Task: estimate the rev-vdW-DF2 result for the band of the bend of OH bonded to Si (2 modes per cell) at the reacting site after the step Hf-O-H* + GaMe3 → Hf-O-GaMe2* + CH4 (earlier: HfCl4 binds at O-H and loses Cl as HCl, then H2O replaces the grafted group's Cl with OH, releasing HCl (three times)) on α-cristobalite SiO2(101) slab bearing 4.9 single silanols (≡Si-OH) per square nanometer of surface (A_cell = 1.6 nm²) (remark: such values missed their lab check in r2SCAN+rVV10; the product may have lower forms).
Answer: harmonic wavenumber (intensity-weighted mean) 1032 cm-1